Calculated properties

GdSi on Si(110), with segregated Zn was studied in r2SCAN with HSE06 band edges (remark: this method failed its lab check; 4f levels left out), where its barrier height Φ_Bn equals 0.37 eV and its barrier height Φ_Bp equals 0.75 eV.